Computed values

At the HISS level, interstitial B atom in the vicinity of the a-Al2O3/a-InGa3Zn2O8 interface (1.4 Å into the amorphous InGa3Zn2O8 from interface 2, bonded to 4 O at charge +3, bonded to 1 Ga + 2 O at charge +1) (remark: one site in one model; one charge is only metastable; the glass itself may hold the carrier; includes a wider rearrangement of the stack; the defect moves or rebonds away from this site; not converged with the cell's size; an unsure charge correction; its depth differs with its charge; the same calculation in HSE06 missed its lab check) shows an E(+3/+1) − E_V, with E_V of amorphous InGa3Zn2O8 of 4.06 eV.